cubic SrSnO$_3$ was studied in PET-MAD-S 1.6 (machine-learned potential), where its longitudinal speed of sound in a polycrystal equals 6.857 km/s, its transverse speed of sound in a polycrystal equals 4.022 km/s and its elastic Debye temperature equals 558.9 K.

Within PET-OMAD-S (machine-learned potential), cubic VC (at 3 GPa) is found to have a longitudinal speed of sound in a polycrystal of 9.520 km/s, a transverse speed of sound in a polycrystal of 5.509 km/s and an elastic Debye temperature of 887.6 K.

Within PET-OMat-S (machine-learned potential), cubic Ru$_2$FePb (space group Fm$\bar{3}$m, cubic) is found to have a longitudinal speed of sound in a polycrystal of 4.750 km/s, a transverse speed of sound in a polycrystal of 2.293 km/s and an elastic Debye temperature of 305.3 K.

Within MACE-MPA-0 (machine-learned potential), cubic CaCNi$_3$ (space group Pm$\bar{3}$m, cubic) is found to have a longitudinal speed of sound in a polycrystal of 5.738 km/s, a transverse speed of sound in a polycrystal of 2.575 km/s and an elastic Debye temperature of 373.9 K.